DFT results

compound & theory & equilibrium interface separation deq [Å] \\
\hline
Mo(110) on Nb2O5(100) & r²SCAN+rVV10 & 1.39 \\
Ni(111) on ZrO2-ended BaZrO3(001) & r²SCAN+rVV10 & 2.19 \\
Zr(0001) on LiYF4(112) & r²SCAN+rVV10 & 1.81 \\
Co(0001) on bixbyite-type In2O3(110) & r²SCAN+rVV10 & 1.53 \\
Fe(110) on AlF3(11−20) & r²SCAN+rVV10 & 2.11 \\
W(110) on KTaO3(110) & r²SCAN+rVV10 & 1.48 \\
Rh(001) on corundum-type Al2O3(01−12) & r²SCAN+rVV10 & 1.99 \\
Fe(110) on In2O3(110) (bixbyite structure) & r²SCAN+rVV10 & 1.28 \\
Ce(001) on YF3(010) & r²SCAN+rVV10 & 2.09 \\
Pd(111) on tetragonal zirconia-type ZrO2(001) & r²SCAN+rVV10 & 1.94 \\
Ir(001) on SnO2(100) & r²SCAN+rVV10 & 1.58 \\
La(111) on CaF2(110) & r²SCAN+rVV10 & 2.68 \\
Ir(001) on YVO4(100) (zircon structure) & r²SCAN+rVV10 & 1.91 \\
Cd(0001) on KTaO3(110) (cubic perovskite structure) & r²SCAN+rVV10 & 2.57 \\
Ta(110) on tetragonal zirconia-type ZrO2(001) & r²SCAN+rVV10 & 1.35 \\
Pd(001) on baddeleyite-type HfO2(001) & r²SCAN+rVV10 & 1.60 \\